Computed values

- scandium dihydride (ScH$_{2}$) (No. 225), at the lattice parameters of LuH$_{2}$: DFT (PBEsol) calculated VBM–CBM gap 0.0 eV